crystal  symmetry  case  functional  remark  result
orthorhombic Sc₅As₂Se₂  Cmce  Y on the Sc site (Y_Sc) (next to 4 As and 2 Se), 1-in-20 replacement  r2SCAN+SOC  -  DOS near E_F (about ±0.4 eV) 0.760 states/eV per atom
Pt4SSe6Te  Cm  -  rVV10  doubtful  DOS near E_F (about ±0.4 eV) 0.289 states/eV per atom
monoclinic BaSr₅Pd₄Cd₄  C2  -  GGA-PBEsol  doubtful: it relaxed to a cell whose proportions differ from the given one's by over 8%  DOS near E_F (about ±0.4 eV) 0.492 states/eV per atom; ΔH_mix relative to Ba₃Pd₂Cd₂ (Immm) and Sr₃Pd₂Cd₂ (Immm) 1.742 meV atom⁻¹
orthorhombic Ag₂Te₂O₇  Imma  -  DFT-LDA  -  DOS near E_F (about ±0.4 eV) 0.337 states/eV per atom
Mo2Si3C5  Cm  neutral Si-on-Mo antisite, 30-atom cell  r2SCAN meta-GGA  -  DOS near E_F (about ±0.4 eV) 0.238 states/eV per atom
hexagonal Sc₃Hf₃MnTe₂  P6̄2m  -  SCAN+rVV10  -  DOS near E_F (about ±0.4 eV) 0.740 states/eV per atom; spin polarization P close to the Fermi level -1.45 %; maximum atom-resolved spin moment 2.081 μ_B
triclinic Fe₄Ni₃  P1̄  -  optB88-vdW  -  DOS near E_F (about ±0.4 eV) 0.919 states/eV per atom; spin polarization P close to the Fermi level -39.64 %; maximum atom-resolved spin moment 2.617 μ_B
tetragonal RhCu₄Ag₄  I4/mmm  -  DFT-LDA  -  DOS near E_F (about ±0.4 eV) 0.471 states/eV per atom
orthorhombic SnGe₂  Pmm2  neutral interstitial F atom (Fᵢ), supercell of 24 atoms  r2SCAN meta-GGA  -  DOS near E_F (about ±0.4 eV) 0.119 states/eV per atom
ThCr2Si2-type NpCo₂Si₂  -  As on the Si site (As_Si), 1-in-10 replacement  rVV10  not the ground state  DOS near E_F (about ±0.4 eV) 1.411 states/eV per atom; spin polarization P close to the Fermi level 54.49 %; total magnetization of the cell 20.02 μ_B; maximum atom-resolved spin moment 3.312 μ_B
tetragonal Ca₂MgZn₄Ge₃  P4̄m2  -  r2SCAN meta-GGA  -  DOS near E_F (about ±0.4 eV) 0.196 states/eV per atom
cubic ScFe₄Ga  F4̄3m  -  OFR2  -  DOS near E_F (about ±0.4 eV) 0.860 states/eV per atom; spin polarization P close to the Fermi level -26.24 %; maximum atom-resolved spin moment 2.010 μ_B
Ta2Nb3Au  Cmmm  -  HSE06 hybrid DFT  -  DOS near E_F (about ±0.4 eV) 0.779 states/eV per atom; ΔH_mix relative to Nb₅Au (Cmmm) and Ta₅Au (Cmmm) 17.89 meV atom⁻¹
HfCoIn5  P4/mmm  Cd substituting for In (12-fold site), 1 in 20  rev-vdW-DF2  -  DOS near E_F (about ±0.4 eV) 0.462 states/eV per atom
body-centered cubic V  -  -  GGA-PBEsol  -  DOS near E_F (about ±0.4 eV) 1.636 states/eV per atom
C40 TaSi₂  -  Li on the Si site (Li_Si), 5.56% Li-doped  r2SCAN+SOC  -  DOS near E_F (about ±0.4 eV) 0.256 states/eV per atom
trigonal Ba₂Mg₆Ge₃  P31m  neutral Mg vacancy defect (Vac_Mg) (10-fold site), supercell of 33 atoms  HSE06 hybrid DFT  -  DOS near E_F (about ±0.4 eV) 0.306 states/eV per atom
orthorhombic CaPtSb  Pnma  As on the Sb site (As_Sb), 25% As-doped  revTPSS  -  DOS near E_F (about ±0.4 eV) 0.405 states/eV per atom
orthorhombic Ag₄Zn₃  Cmmm  neutral Zn vacancy defect (Vac_Zn), supercell of 28 atoms  HSE06 hybrid DFT  -  DOS near E_F (about ±0.4 eV) 0.263 states/eV per atom
hexagonal Ca₂Au₃Bi  P6/mmm  Sc on the Ca site (Sc_Ca) (next to 12 Au and 2 Ca), 1-in-12 replacement  r2SCAN+D3(BJ)  doubtful  DOS near E_F (about ±0.4 eV) 0.322 states/eV per atom
tetragonal Y₅Al₃C₄  P4/mbm  P on the C site (P_C) (next to 1 Al), 1-in-16 replacement  BLYP  -  DOS near E_F (about ±0.4 eV) 0.329 states/eV per atom
tetragonal CsAgCl₃  I4/mmm  -  HSE12s  doubtful  DOS near E_F (about ±0.4 eV) 0.190 states/eV per atom
hexagonal Y₆PdIn₂  P6̄2m  Zr on the Y site (Zr_Y) (14-fold site), 1-in-18 replacement  r2SCAN meta-GGA  -  DOS near E_F (about ±0.4 eV) 1.270 states/eV per atom
tetragonal Y₄InSe₃  I4/mmm  -  r2SCAN+D3(BJ)  -  DOS near E_F (about ±0.4 eV) 0.275 states/eV per atom